First-principles data

PET-OMat-S (machine-learned potential) gives Al4B3As7 [Imm2, orthorhombic] a bulk modulus of 86 GPa.
SevenNet-0 (machine-learned potential) gives BaAuLiGe2 [I-4m2, tetragonal] a bulk modulus of 46 GPa.
DFT-PBEsol gives Ba2ZrPbO6 [P4/mmm, tetragonal] a bulk modulus of 142 GPa.
DFT-r2SCAN gives BaCa3Mg4P4H4 [I4mm, tetragonal] a bulk modulus of 46 GPa.